Computed values

Co substituting for Al at the coincidence interface of Al-terminated θ-CuAl2(001) with N-terminated WC-type TaN(0001), substituting for Al 2.6 Å from the interface plane, one solute atom per 1.08 nm², matched at 3:15 surface cells, rotated by 15°, TaN strained by 0.1% and -3.7% / DFT-r2SCAN (remark: not checked against measurements; an idealized interface, with no sites tried inside the TaN) / solute binding energy relative to a substitutional site in bulk CuAl<sub>2</sub>, negative if bound: -0.72 eV
Mo substituting for Al at the Σ5 (310)[001] symmetric tilt grain boundary in θ-CuAl2, substituting for Al 1.3 Å from the boundary plane, one solute atom per 0.91 nm² / DFT-r2SCAN (remark: not checked against measurements) / solute binding energy relative to a substitutional site in bulk CuAl<sub>2</sub>, negative if bound: -0.39 eV